{"compound": "TlInF3", "space_group": "I4/mmm, #139", "system": "(100) surface plane, 8.6 Å film", "method": "r²SCAN", "electron affinity [eV]": 3.0}
{"compound": "KGeNO", "space_group": "Pca21", "system": "(100) surface, 14.4 Å film", "method": "HISS+SOC", "electron affinity [eV]": 1.5}
{"compound": "K2HgGeSe4", "space_group": "I-42m, #121", "system": "(100) surface plane, 4.0 Å film", "method": "BLYP", "electron affinity [eV]": 2.9}
{"compound": "Ag3Te", "space_group": "I4/mmm, #139", "system": "(100) surface plane, 4.3 Å film", "method": "HSE", "electron affinity [eV]": 3.6}
{"compound": "BaBF5", "space_group": "Pmn21", "system": "(100) surface, 12.4 Å film", "method": "sX-LDA", "remark": "doubtful: the run may have ended in a false, metastable or unconverged electronic or spin state", "electron affinity [eV]": 1.6}
{"compound": "KAgC2", "space_group": "P4/mmm", "system": "(110) surface, 12.0 Å film", "method": "HSE", "electron affinity [eV]": 2.4}
{"compound": "HfSnS4", "system": "S-site P (next to 1 Hf and 2 Sn) in a sheet, 6.25% P", "method": "r²SCAN", "remark": "doubtful", "electron affinity [eV]": 5.8}
{"compound": "ZrSe2Cl2", "system": "freestanding sheet", "method": "DFT-LDA", "electron affinity [eV]": 4.7}
{"compound": "LaBiO4", "system": "(001)-oriented film, about 10 Å thick (on the ordered crystal's own axes)", "method": "GGA-PBEsol", "electron affinity [eV]": 5.2}
{"compound": "ordered W0.5Mo0.5SSe", "space_group": "P2/m, #10", "system": "freestanding sheet, 3 layers", "method": "r2SCAN+D3(BJ)", "remark": "doubtful", "electron affinity [eV]": 4.5}
{"compound": "ordered HgSe0.5Te0.5", "space_group": "I-42d, #122", "system": "(110) surface plane, 9.0 Å film", "method": "HSEsol", "electron affinity [eV]": 4.3}
{"compound": "ScOCl", "space_group": "Pmmn", "system": "sheet, 1 layer", "method": "DFT-LDA", "electron affinity [eV]": 4.4}